Computed values

Sr2IrCuC (P4/mmm) was studied in GGA-PBEsol, where its C33 equals 379.3 GPa, its C44 equals 15.76 GPa, its polarization-averaged intraband plasma energy equals 4.242 eV, its ħω_p,ab equals 2.209 eV, its c-axis Drude plasma frequency equals 6.651 eV and its direction-averaged resistivity scaling figure of merit (ρ_0λ) equals 18.65 10⁻¹⁶ Ω m². Within GGA-PBEsol, HfNb2C3 (P-3m1, #164) is found to have a C33 of 534.6 GPa, a C44 of 239.9 GPa, a polarization-averaged intraband plasma energy of 5.418 eV, a ħω_p,ab of 5.566 eV, a c-axis Drude plasma frequency of 5.108 eV and a direction-averaged resistivity scaling figure of merit (ρ_0λ) of 11.70 10⁻¹⁶ Ω m². Within GGA-PBEsol, ZrAuAl (P6_3mc, #186) is found to have a C33 of 173.6 GPa, a C44 of 82.37 GPa, a polarization-averaged intraband plasma energy of 2.295 eV, a ħω_p,ab of 2.459 eV, a c-axis Drude plasma frequency of 1.924 eV and a direction-averaged resistivity scaling figure of merit (ρ_0λ) of 34.80 10⁻¹⁶ Ω m². Within GGA-PBEsol, GeSi3 (P-3m1, #164) is found to have a C33 of 200.7 GPa, a C44 of 46.13 GPa, a Poisson's ratio (Voigt–Reuss–Hill average) of 0.226, a Vickers hardness (empirical model) of 8.866 GPa, a polycrystalline longitudinal sound velocity of 7.247 km/s and a transverse acoustic velocity v_T in polycrystalline form of 4.311 km/s. Within GGA-PBEsol, Zr5Ag (P4/mmm) is found to have a C33 of 136.4 GPa, a C44 of 57.75 GPa, a polarization-averaged intraband plasma energy of 3.783 eV, a ħω_p,ab of 4.065 eV, a c-axis Drude plasma frequency of 3.143 eV and a direction-averaged resistivity scaling figure of merit (ρ_0λ) of 12.27 10⁻¹⁶ Ω m². Within GGA-PBEsol, HfTiZn (P4/nmm) is found to have a C33 of 147.7 GPa, a C44 of 30.05 GPa and a Poisson's ratio (Voigt–Reuss–Hill average) of 0.402. Al4P2AsSb (R3m, #160) was studied in GGA-PBEsol, where its C33 equals 142.7 GPa, its C44 equals 32.87 GPa, its Poisson's ratio (Voigt–Reuss–Hill average) equals 0.274, its Vickers hardness (empirical model) equals 5.788 GPa, its polycrystalline longitudinal sound velocity equals 6.113 km/s and its transverse acoustic velocity v_T in polycrystalline form equals 3.412 km/s. PdPtAgIn (I4/mmm, #139) was studied in GGA-PBEsol, where its C33 equals 185.1 GPa, its C44 equals 81.45 GPa, its Poisson's ratio (Voigt–Reuss–Hill average) equals 0.372, its polycrystalline longitudinal sound velocity equals 4.077 km/s, its transverse acoustic velocity v_T in polycrystalline form equals 1.838 km/s and its Debye characteristic temperature from elastic data equals 243.1 K. Within GGA-PBEsol, Ta2PtTi3 (R-3m) is found to have a C33 of 340.8 GPa, a C44 of 105.4 GPa, a Poisson's ratio (Voigt–Reuss–Hill average) of 0.299, a polycrystalline longitudinal sound velocity of 5.036 km/s, a transverse acoustic velocity v_T in polycrystalline form of 2.698 km/s and a Debye characteristic temperature from elastic data of 353.1 K. Within HSE12s, TaNbSi2C4 (P3m1, #156) is found to have a C33 of 426.7 GPa, a C44 of 64.00 GPa, a Poisson's ratio (Voigt–Reuss–Hill average) of 0.290, a polycrystalline longitudinal sound velocity of 7.464 km/s, a transverse acoustic velocity v_T in polycrystalline form of 4.062 km/s and a Debye characteristic temperature from elastic data of 586.9 K. VAu3Cu2 (P4/mmm) was studied in GGA-PBEsol (remark: not the ground state; doubtful), where its C33 equals 199.6 GPa, its C44 equals 83.73 GPa, its polarization-averaged intraband plasma energy equals 5.382 eV, its ħω_p,ab equals 5.708 eV, its c-axis Drude plasma frequency equals 4.661 eV and its direction-averaged resistivity scaling figure of merit (ρ_0λ) equals 8.731 10⁻¹⁶ Ω m². Within GGA-PBEsol, LaCuSn (P6_3mc, #186) is found to have a C33 of 66.93 GPa, a C44 of 57.19 GPa, a Poisson's ratio (Voigt–Reuss–Hill average) of 0.265, a polycrystalline longitudinal sound velocity of 4.057 km/s, a transverse acoustic velocity v_T in polycrystalline form of 2.293 km/s and a Debye characteristic temperature from elastic data of 264.4 K.